Calculations on IrPt3NaCs2Te6 (#166) (temperature: 300, bands: hse06, carriers: holes, doping: 19) with strained cells' levels (r²SCAN, without spin-orbit coupling) yield a hole deformation potential Ξh of 1.5 eV.

With strained cells' levels (r²SCAN, without spin-orbit coupling), we obtain for Sb2Te3 (#186) (temperature: 600, bands: hse06, carriers: holes, doping: 19) a hole deformation potential Ξh of 6.1 eV.

Calculations on SnGeTeS (#160) (temperature: 300, bands: hse06, carriers: holes, doping: 19) with strained cells' levels (r²SCAN, without spin-orbit coupling) yield a hole deformation potential Ξh of 3.7 eV.

Calculations on stannite ZnAg2SiSe4 (temperature: 600, bands: hse06, carriers: holes, doping: 19) with strained cells' levels (r²SCAN, without spin-orbit coupling) yield a hole deformation potential Ξh of 2.3 eV.